SevenNet-l3i5 (machine-learned potential) run on CoNiAl [I4mm] (remark: doubtful: it relaxed to a cell whose proportions differ from the given one's by over 8%) finished: elastic tensor component C44 = 101.0 GPa
PET-OMat-S (machine-learned potential) run on Nb2Cr2CN [P4mm] finished: elastic tensor component C44 = 109.5 GPa, νH = 0.272, longitudinal sound speed in the polycrystalline material = 7.578 km/s, speed of sound (shear waves, polycrystal) = 4.243 km/s, θD from the mean sound velocity = 621.5 K
PET-OMat-S (machine-learned potential) run on Mg2Hg6SeSTe6 [R3m] finished: elastic tensor component C44 = 10.56 GPa, νH = 0.331, longitudinal sound speed in the polycrystalline material = 2.817 km/s, speed of sound (shear waves, polycrystal) = 1.417 km/s, θD from the mean sound velocity = 146.0 K
PBEsol run on ZrMg [P4/mmm], same cell size and shape as PdMg finished: elastic tensor component C44 = 112.8 GPa
MACE-MPA-0 (machine-learned potential) run on Co3Ta2Si4 [P-3m1] finished: elastic tensor component C44 = 73.04 GPa, νH = 0.347, longitudinal sound speed in the polycrystalline material = 5.612 km/s, speed of sound (shear waves, polycrystal) = 2.717 km/s, θD from the mean sound velocity = 373.6 K
LDA run on PbSiGe2 [P-4m2] finished: elastic tensor component C44 = 47.10 GPa
r²SCAN run on Ac2ZnGe [Fm-3m], same cell size and shape as Ac2ZnSn finished: elastic tensor component C44 = 18.58 GPa, νH = 0.276, longitudinal sound speed in the polycrystalline material = 2.747 km/s, speed of sound (shear waves, polycrystal) = 1.528 km/s, θD from the mean sound velocity = 158.9 K
MACE-MPA-0+D3(BJ) (machine-learned potential) run on Cd3H4O5 [P-3m1] finished: elastic tensor component C44 = 4.05 GPa, νH = 0.343
PET-MAD-S 1.6 (machine-learned potential) run on MgGeN2 [P3m1] finished: elastic tensor component C44 = 66.20 GPa
PET-MAD-S 1.6 (machine-learned potential) run on GaAlN2 [P3m1] finished: elastic tensor component C44 = 103.0 GPa, νH = 0.248, Vickers hardness (empirical model) = 17.81 GPa, longitudinal sound speed in the polycrystalline material = 8.612 km/s, speed of sound (shear waves, polycrystal) = 4.984 km/s, θD from the mean sound velocity = 742.8 K
SevenNet-0 (machine-learned potential) run on Ba2MnS3 [P-6] (remark: doubtful: it relaxed to a cell whose proportions differ from the given one's by over 8%) finished: elastic tensor component C44 = 6.71 GPa, νH = 0.357, longitudinal sound speed in the polycrystalline material = 3.385 km/s, speed of sound (shear waves, polycrystal) = 1.596 km/s, θD from the mean sound velocity = 159.5 K
PET-OMAD-S (machine-learned potential) run on SnSi5Ge6 [P-4m2] finished: elastic tensor component C44 = 45.87 GPa
CHGNet 0.3.0 (machine-learned potential) run on In3GaN4 [R3m] finished: elastic tensor component C44 = 21.93 GPa, νH = 0.383, Vickers hardness (empirical model) = 4.103 GPa, longitudinal sound speed in the polycrystalline material = 4.696 km/s, speed of sound (shear waves, polycrystal) = 2.043 km/s, θD from the mean sound velocity = 278.6 K
MACE-MPA-0 (machine-learned potential) run on TaZr3C4 [P-6m2] finished: elastic tensor component C44 = 122.1 GPa
PET-OMAD-S (machine-learned potential) run on BaGeSi [R3m] finished: elastic tensor component C44 = 33.78 GPa, νH = 0.233, longitudinal sound speed in the polycrystalline material = 4.219 km/s, speed of sound (shear waves, polycrystal) = 2.490 km/s, θD from the mean sound velocity = 272.1 K
PBEsol run on GaAlPSb [P3m1] finished: elastic tensor component C44 = 27.39 GPa